[r2SCAN meta-GGA] TmNi4P2 (P42/mnm): electron phonon coupling lambda = 0.31, three lowest branches share of lambda = 8 %, superconducting temperature without 4f moments = 0.00 K, superconducting temperature anisotropic without 4f moments = 0.00 K, Sommerfeld coefficient with phonon enhancement = 14 mJ/(K² mol of formula units), states of both spins at Fermi level = 0.66 per eV per atom